Computed values

Y2TeS2 (space group #71) by r²SCAN+rVV10 → average Y Bader charge 1.99 e, average Te Bader charge -1.26 e, average S Bader charge -1.36 e
Sc2MnAl (space group #123) by DFT (r2SCAN) → average Sc Bader charge 1.31 e, average Mn Bader charge -1.29 e, average Al Bader charge -1.33 e
ordered Sc3AsSe1.5S0.5 (space group #12) by DFT (r2SCAN) → average Sc Bader charge 1.63 e, average As Bader charge -1.85 e, average Se Bader charge -1.46 e, average S Bader charge -1.71 e
SnV4Se8 (space group F-43m) by DFT (r2SCAN) → average Sn Bader charge 1.20 e, average V Bader charge 1.36 e, average Se Bader charge -0.83 e